First-principles data

KZr3O2N2 (space group R3m) was studied in r²SCAN, where its ΔEf equals -2.22 eV atom⁻¹.

AcLaNa2O2N2H2 (space group C2/m) was studied in PBE0, where its ΔEf equals -1.46 eV atom⁻¹.